formula & symmetry & case & functional & remark & result \\
\hline
Mg$_2$SeTe(11-20) surface & R-3m & film thickness 10.0 Å & MS2 & doubtful: it includes the strain energy of another functional's geometry & surface energy σ 0.7 J m⁻² \\
Cs2LiSb & Cmcm & - & rMGGAC & - & threshold energy for strong absorption (10 per micrometer) 2.331 eV; reflectance at 589 nm 24.80 %; refractive index at 589 nm 2.982; optical extinction coefficient at a wavelength of 589 nm 0.072; refractive index at 193 nm 1.065; optical extinction coefficient at a wavelength of 193 nm 0.949 \\
Ba$_2$SbH & P4/nmm & - & PBEsol & - & electron effective mass m* 0.18 m_0 \\
MgTi2Nb & P4/mmm & - & r2SCAN+SOC & - & DOS near E$_F$ (about ±0.4 eV) 1.238 states/eV per atom \\
Al2Si2P3Br3 & P31m & - & r2SCAN+D3(BJ) & - & formation energy -0.5 eV per atom \\
MgLa$_2$(100) surface & Cmcm & film thickness 3.8 Å & PBEsol & doubtful & DOS near E$_F$ (about ±0.2 eV) 1.823 states/eV per atom \\
Cd$_3$Zn$_2$S$_3$Se$_2$(100) surface & Imm2 & film thickness 6.0 Å & HISS & - & ionization potential 6.4 eV \\
Y$_3$AgIn$_3$Ge$_2$ & P31m & - & HSE06 & - & DOS near E$_F$ (about ±0.4 eV) 0.367 states/eV per atom \\
Na$_3$LiN$_{12}$ & C2/m & - & BLYP+D3 & doubtful: it includes the strain energy of another functional's geometry & formation energy -0.3 eV per atom \\
LiLa2FeO6 & R-3 & V substituting for Fe, 1 in 4 & PBEsol & not the ground state & substitution energy -4.0 eV \\
Sr3SeTeS & C2/m, monoclinic & - & PBEsol & doubtful: it relaxed to a cell whose proportions differ from the given one's by over 8% & atomic volume 31 Å³ per atom \\
BaCuSnSb & Cmcm & - & PBEsol & - & atomic volume 26 Å³ per atom \\